Calculated properties

Within HSE06, a (111)-oriented surface of cubic diamond (carbon) (8.2-Å-thick slab passivated with hydrogen) is found to have an EA of 0.8 eV.

Within LDA, a sheet of Mo1 S1 Se3 W1 (remark: doubtful) is found to have an EA of 3.7 eV.

Al2 As1 Ga1 P2(010) surface (space group Imm2, no. 44) (slab thickness = 17.6 Å) was studied in PBE, where its EA equals 4.4 eV.

Within PBE+D3(BJ), Bi-site Si (SiBi) in a sheet of bismuth telluroiodide (14.3% Si-doped, at an in-plane biaxial strain of +0.75%) (remark: doubtful) is found to have an EA of 4.8 eV.

bismuth oxytelluride(100) surface (space group I4/mmm, no. 139) (slab thickness = 3.9 Å) was studied in LDA, where its EA equals 4.1 eV.

A sheet of arsenic selenide (space group C2/m, no. 12) (3-layer) was studied in SCAN, where its EA equals 4.5 eV.

Al1 Ga1 P1 Sb1(11-20) surface (space group P3m1, no. 156) (slab thickness = 6.1 Å) was studied in PBEsol, where its EA equals 4.7 eV.

Within PBE, In1 La2 O6 Sc1(010) surface (space group P21/c, no. 14) (slab thickness = 5.7 Å) is found to have an EA of 2.3 eV.

Within PBE+D3(BJ), CuPt-type InGaP2(11-20) surface (slab thickness = 8.0 Å) is found to have an EA of 3.9 eV.

Within PBEsol, Pd1 Si2 Ti1(010) surface (space group Pmc21, no. 26) (slab thickness = 4.8 Å) is found to have an EA of 4.6 eV.

Within r2SCAN+D4, a sheet of PbFCl-type calcium hydride bromide (2-layer) is found to have an EA of 2.5 eV.

Within HSE06, O5 Ta1 V1(010) surface (space group P21/m, no. 11) (slab thickness = 3.7 Å) is found to have an EA of 4.6 eV.

Cd1 Mg1 Te2(11-20) surface (space group R3m, no. 160) (slab thickness = 9.2 Å) was studied in PBEsol, where its EA equals 3.7 eV.

Al1 In1 O3(10-10) surface (space group P63/mmc, no. 194) (slab thickness = 5.7 Å) was studied in r2SCAN, where its EA equals 4.1 eV.

The (11-20) surface of YScAlN3 (space group P3m1) (6.4 Å film) was studied in PBE, where its EA equals 2.0 eV.

A sheet of Ga1 In1 Se2 (space group P63mc, no. 186) (2-layer) was studied in LDA (remark: doubtful), where its EA equals 4.4 eV.

Ge1 O4 Si1(010) surface (space group P21/c, no. 14) (slab thickness = 4.3 Å) was studied in PBE, where its EA equals 5.6 eV.

The (010) surface of Al5InP3As3 (space group Cm) (17.9 Å film) was studied in PBEsol, where its EA equals 4.5 eV.

Within LDA, a sheet of Se1 Te1 W1 (space group P-3m1, no. 164) (2-layer) (remark: doubtful) is found to have an EA of 4.8 eV.

Within MS2, a (111) film of calcium fluoride (about 9 Å thick, with bromine in place of the outermost fluorine) is found to have an EA of 3.1 eV.

A sheet of hafnium trisulfide (space group P21/m, no. 11) (thickness 1 layer) was studied in PBE+D3(BJ), where its EA equals 4.8 eV.

Within LDA, the (11-20) surface of Si3Ge2Sn (space group P3m1) (6.1 Å film, hydrogen-capped) is found to have an EA of 3.2 eV.

A sheet of S1 Se1 Sn2 (space group P21/m, no. 11) (thickness 1 layer) was studied in HSE06@PBE, where its EA equals 3.1 eV.

Within r2SCAN, a sheet of Hf1 Mo1 S6 Sn1 is found to have an EA of 5.6 eV.